Computed values

## Ge3TeSe2 (P-3m1, no. 164)
r2SCAN+rVV10 results
formation energy: -0.16 eV per atom